1. Hf3MoC2Si2 in P3m1: DFT-PBEsol room-temperature resistivity 30 μΩ·cm